We ran HSE on a Cd_Ti center in AlB2-type TiB₂ in P6/mmm, #191 (1 in 8) and found that its substitution energy E_sub is 7.22 eV.

We ran GGA-PBEsol on RbGeVCl₆ in P312, #149 (remark: doubtful: the gap is so narrow that the bands may be inverted) and found that its effective mass of electrons is 4.08 m_e.

When the (010) surface of Hf3TaNb2C6 in C2/m (14.4 Å film) is calculated with GGA-PBEsol, the theoretical electronic band gap is 0.00 eV.

When a Cu_Ge center in GeS₂ in I4̄2d, #122 (1 in 10) is calculated with r²SCAN, the substitution energy E_sub is 3.06 eV.

We ran r²SCAN on a Cl_S center (site 5 of 6) in Mg₃CdZn₂S₆ in R3m, #160 (1 in 18) and found that its substitution energy E_sub is 1.26 eV.

We ran HSE on a TaGe(001) slab in P2₁3, #198 (5.1 Å film) and found that its electronic DOS in a window of about ±0.2 eV centered on the Fermi energy is 0.416 states/eV per atom.

We ran r²SCAN on PtNiCu₃ in Imm2, #44 and found that its electronic DOS in a window of about ±0.2 eV centered on the Fermi energy is 0.627 states/eV per atom.

When an As_Ta center in TaTe₄ in C2/c, #15 (1 in 6) is calculated with r²SCAN, the substitution energy E_sub is 2.44 eV.

When a Mg₃Y₃IrPt₂(101̄0) slab in P6̄2m, #189 (12.6 Å film) is calculated with DFT-LDA (remark: doubtful: it includes the strain energy of another functional's geometry), the γ_surf is 1.51 J/m^2.

When Y₃Pt₂Ni in P4/mmm, #123 is calculated with r2SCAN+rVV10, the volume per atom is 20.3 Å^3/atom.

We ran CAM-B3LYP on Y substituting for Hf in tetragonal SrHfO3 in I4/mcm (1 in 6) and found that its total magnetic moment per cell is 1 μ_B.

We ran GGA-PBEsol on a neutral Bᵢ center in Be₁₇Ta₂ in R3̄m, #166 (38-atom cell, Be-rich) and found that its ΔE_f is 1.75 eV.